ordered Si0.5Ge0.125Sn0.375 (P-43m) by BLYP => incompressibility 45 GPa
Ca3PBr3 (Pm-3m) by PET-OMAD-S (machine-learned potential) => atomic volume 28 Å^3/atom
P4O2S2TeSe (Cm) by HSE06+D3(BJ) => electron band mass 0.28 m0
Cu2ZnSnS2TeSe (Cm) by MACE-MPA-0 (machine-learned potential) => ΔHf -0.4 eV atom⁻¹
La8SeO3 (Cm) by r²SCAN => calculated density 6.098 g/cm3, average nearest-neighbor distance ⟨dNN⟩ 2.595 Å, cell length a 26.04 Å, b-axis lattice constant 3.824 Å, c-axis lattice parameter 6.901 Å, lattice angle β of the conventional cell 101.1 degrees
BaIr (R-3m), at 8 GPa by GGA-PBEsol (remark: doubtful) => magnetic moment per atom 0.0 μ_B/atom
MgPb2S2Se (I4/mmm) by HSE => atomic volume 25 Å^3/atom
TaWRu4Rh2 (P4/mmm) by GGA-PBEsol => frequency of the lowest Γ-point optical mode (negative values denote imaginary frequencies) 122.0 cm⁻¹, e-ph resistivity at room temperature (I ∥ ab) 12.88 uOhm cm, phonon-limited resistivity along the c axis at room temperature 11.62 uOhm cm, electron-phonon coupling parameter 0.456, electronic mean free path ℓ at room temperature 7.772 nm